First-principles data

crystal	system	method	remark	effective dielectric constant along the c axis over a ±1 MV/cm field range	P_ind along c (E = 1 MV/cm) [μC/cm²]	c-axis energy storage density (ESD) at 1 MV/cm [J/cm³]
rutile-type TiO2 with 1 substitutional Zn on the Ti sublattice and 2 interstitial H per 8-formula-unit cell	lowest-energy config. found, zero-stress cell, s.g. Cm, ideal-rutile axes a ≤ b, monodomain, const. strain, 0 K	PBEsol	the same calculation in r2SCAN+rVV10 missed its lab check; undoped rutile TiO2 comes out much too soft	95.6	8.38	4.15